DFT results

r2SCAN gives a complex of an O monovacancy and the H interstitial in monoclinic hafnia (minimum-energy configuration at every charge state) (remark: not checked against measurements) an Ω_rel for q = -2 with EF at the valence-band maximum of 3.9 Å³ and a relaxation volume of the defect with charge -2, electron chemical potential at the CBM of 2.2 Å³. r2SCAN predicts that Pt on Si's site in 4H-SiC (P63mc) (in its lowest form at each charge) (remark: not checked against measurements) has an Ω_rel for q = +1 with EF at the valence-band maximum of 6.3 Å³, a relaxation volume of the defect with charge +1, electron chemical potential at the CBM of 6.7 Å³, a ∂E^f/∂ε_biax, (001) plane, tensile ε > 0, q = +1, EF = VBM of -132 meV/% and a linear coefficient of E_f(ε) for uniaxial stress in the [100] direction, ε > 0 in tension, charge state +1, εF at the VBM of -53 meV/%. r2SCAN predicts that Al on Si's site next to C on Si's site in diamond cubic Si (Fd-3m) (in its lowest form at each charge) has an Ω_rel for q = -1 with EF at the valence-band maximum of -20.4 Å³, a relaxation volume of the defect with charge -1, electron chemical potential at the CBM of -17.5 Å³, a ∂E^f/∂ε_biax, (001) plane, tensile ε > 0, q = -1, EF = VBM of 156 meV/%, a strain derivative of the defect formation energy for uniaxial stress along [110] (tensile strain positive), charge state -1, EF at the VBM, minimum over defect orientations of 69 meV/% and a max. dE_f/dε over orientations (uniaxial stress ∥ [110], tensile ε > 0, q = -1, EF = E_VBM) of 77 meV/%. r2SCAN predicts that a complex of Li at the Ga position and the F interstitial in hexagonal gallium(III) nitride (minimum-energy configuration at every charge state) (remark: the pair may not be bound; not checked against measurements) has an Ω_rel for q = -3 with EF at the valence-band maximum of 11.5 Å³, a relaxation volume of the defect with charge -3, electron chemical potential at the CBM of -5.6 Å³, a ∂E^f/∂ε_biax, (001) plane, tensile ε > 0, q = -3, EF = VBM of -126 meV/%, a strain derivative of the defect formation energy for uniaxial stress along [100] (tensile strain positive), charge state -3, EF at the VBM, minimum over defect orientations of -50 meV/% and a max. dE_f/dε over orientations (uniaxial stress ∥ [100], tensile ε > 0, q = -3, EF = E_VBM) of -39 meV/%.